When the Br_C defect in 4H-silicon carbide (4H phase, 1×10²⁰ cm⁻³ defects on C h sites, charge state +3, without free-carrier scattering, orientationally averaged) is calculated with r2SCAN + T-matrix and Boltzmann transport (remark: this method missed its lab check on dopants that give free carriers; the defect's scattering is probably a little low), the relative lowering of the 300 K lattice thermal conductivity is 61 % and the defect contribution to the thermal resistivity at room temperature is 3.7 m K/kW.